monoclinic Sc4Ga2Al5 (No. 10) by r²SCAN -> elastic constant (C11) 177 GPa, elastic constant (C12) 51.3 GPa, elastic constant (C13) 44.1 GPa, elastic constant (C22) 113 GPa, elastic constant (C23) 66.5 GPa, elastic constant (C33) 168 GPa
orthorhombic SrMn6Ge6 (No. 65) by r²SCAN -> elastic constant (C44) 40.8 GPa, elastic constant (C55) 54.5 GPa, elastic constant (C66) 33.6 GPa
tetragonal Ti4CrFe3 (No. 123) by r²SCAN -> elastic constant (C11) 364 GPa, elastic constant (C12) 79.7 GPa, elastic constant (C13) 97.4 GPa, elastic constant (C33) 324 GPa, elastic constant (C44) 86.5 GPa, elastic constant (C66) 80.1 GPa
Ti3TaFe (C2/m) by r²SCAN -> elastic constant (C44) 55.5 GPa, elastic constant (C55) 67.1 GPa, elastic constant (C66) 40.6 GPa, elastic constant (C15) -2.0 GPa, elastic constant (C25) -8.0 GPa, elastic constant (C35) 16.7 GPa
monoclinic Y2CoCu (No. 11) by r²SCAN -> elastic constant (C46) 1.5 GPa
Cs2SiSe2S (C2/m) by r²SCAN+rVV10 -> elastic constant (C11) 29.5 GPa, elastic constant (C12) 4.6 GPa, elastic constant (C13) 12.0 GPa, elastic constant (C22) 40.3 GPa, elastic constant (C23) 6.4 GPa, elastic constant (C33) 37.4 GPa
monoclinic Ag3Au4In2 (No. 12) by r²SCAN -> elastic constant (C44) 22.2 GPa, elastic constant (C55) 18.5 GPa, elastic constant (C66) 32.3 GPa, elastic constant (C15) 12.6 GPa, elastic constant (C25) -7.0 GPa, elastic constant (C35) -12.0 GPa
orthorhombic Sc4NS3 (No. 65) by r²SCAN -> elastic constant (C44) 72.5 GPa, elastic constant (C55) 112 GPa, elastic constant (C66) 65.8 GPa